Calculated properties

Compound & Space group & System & Method & Remark & Result \\
\hline
GaAl$_2$P$_3$ & Imm2 & tin-for-gallium substitution (Sn$_\text{Ga}$), biaxial ε$_∥$ = -2% in (100) ({110} in cubic indices), 1/5 substitution & LDA & - & calculated widest gap near the Fermi level 0.941 eV; calculated gap between filled and empty levels 0.000 eV \\
NbTiS4 & P-6m2 & neutral Nb-on-Ti antisite, 24-atom cell, from the pure elements & LDA & doubtful: it includes the strain energy of another functional's geometry & formation energy 0.5 eV \\
1T-hafnium disulfide & P$\bar{3}$m1 & two-dimensional crystal, 1 layer thick & LDA & - & electron effective mass 0.40 m_e \\
HfZr$_2$TiN$_4$ & Pmm2 & - & PET-MAD-S 1.6 (machine-learned potential) & - & formation energy -1.9 eV/atom \\
HfSTe & P$\bar{6}$m2 & neutral vacant tellurium site (Va$_\text{Te}$), simulation box of 24 atoms & PBE+D3(BJ) & - & density of states within about 0.4 eV of the Fermi level 0.561 states/eV per atom \\
HfSiC$_2$ & R3m & lanthanum-for-hafnium substitution (La$_\text{Hf}$), 1/7 substitution & SCAN & - & net spin moment of the cell 1 μB; largest spin moment on one atom 0.387 μB \\
Au$_3$AgIn & P3m1 & - & PET-OMAD-S (machine-learned potential) & - & lowest optical phonon at the zone centre (negative if imaginary) 57.59 cm⁻¹ \\
rhombohedral bismuth selenide & R$\bar{3}$m & two-dimensional crystal, 3-layer & r2SCAN+rVV10 & - & ionization potential 5.7 eV \\
SrCaAsI & Pmm2 & - & r²SCAN & - & lattice constant a 4.886 Å; lattice constant b 4.979 Å; lattice constant c 7.346 Å \\
Ga$_6$PAs$_5$(010) surface & Cm & t$_{film}$ = 18.2 Å & PBE & - & ionization potential 4.9 eV \\
TeSeO$_6$ & C2 & - & r2SCAN+D3(BJ) & - & mean spacing of the layers 4.682 Å \\
In3GaTe2Se2 & Cm & sheet, 1 layer & r2SCAN+D4 & doubtful & electron affinity 4.3 eV \\
Ta$_3$TiSi$_8$ & C222 & arsenic-for-silicon substitution (As$_\text{Si}$) (next to 5 Si, 3 Ta and 2 Ti), 12.5% As doping & LDA & - & density of states within about 0.4 eV of the Fermi level 0.305 states/eV per atom \\
hafnium germanate & C2/c & neutral vacant hafnium site (Va$_\text{Hf}$), 24-atom simulation cell, with respect to the elemental phases & r²SCAN & - & formation energy 17.0 eV \\
BeHg$_3$Zn$_2$S$_6$ & Cm & - & SevenNet-0+D3(BJ) (machine-learned potential) & - & formation energy -0.5 eV/atom \\
LaIrGe$_3$(100) surface & I4mm & t$_{film}$ = 4.5 Å & rev-vdW-DF2 & doubtful: it includes the strain energy of another functional's geometry & surface energy 1.1 J/m2 \\